DFT results

crystal	symmetry	theory	remark	result
ZnZrF6	P-31c	LDA	doubtful: it includes the strain energy of another functional's geometry	formation energy from the elements -3.40 eV per atom
tetragonal Y3PtAg2 intermetallic	P4/mmm	PBEsol	-	volume 22.1 Å³/atom